DFT results

crystal; functional; remark; common logarithm of an upper bound on the high-pressure-limit rate constant in s⁻¹ at 200 °C; common logarithm of an upper bound on the high-pressure-limit rate constant in s⁻¹ at 300 °C; common logarithm of an upper bound on the high-pressure-limit rate constant in s⁻¹ at 400 °C
gas-phase reaction Nb(NtBu)Me3 → Nb(NtBu)Me2 + Me; a collision-limit estimate on ωB97M(2)//PBE0-D3(BJ); not checked against measurements; -15.4; -9.5; -5.3